DFT results

tungsten-containing Σ = 7 (321)[1̄11] symmetrical tilt boundary in body-centred cubic Mo, substitutional solute on the Mo site, 2.69 atoms nm⁻² | r2SCAN (remark: the solute's site lies off the boundary plane) | smallest distance between an tungsten atom and any molybdenum atom 2.70 angstrom | Bader charge on the tungsten solute -0.13 e | solute-induced expansion normal to the boundary (relative to the clean boundary) 0.00 angstrom